First-principles data

Q: What does HSE06 give for Ti incorporated on the Al sublattice in α-aluminium trifluoride (remark: this charge state isn't settled)?
A: The nearest-neighbour Ti–F distance, charge state +1 is 1.85 Å, the Ti dopant offset from the lattice site at q = +1 is 0.00 Å, the nearest-neighbour Ti–F distance, charge state 0 is 1.92 Å, the Ti dopant offset from the lattice site at q = 0 is 0.00 Å, the nearest-neighbour Ti–F distance, charge state -1 is 2.04 Å and the Ti dopant offset from the lattice site at q = -1 is 0.00 Å.